{"compound": "Ru(0001), with a quarter layer of O in hcp hollows (2×2)", "system": "surface O atom (bonded to 3 Ru, and to Hf of the adsorbate; 0.5 Å above the adsorbate-free surface's top heavy atom) beside the adsorbed product of the step HfCl4 → HfCl3* + Cl*, coverage 0.99 per nm²", "method": "r2SCAN+rVV10", "remark": "the product may have lower forms", "shortest bond length O-Ru [Å]": 2.20, "longest bond length O-Ru [Å]": 2.49, "bond length O-Hf (to the adsorbate) [Å]": 1.93}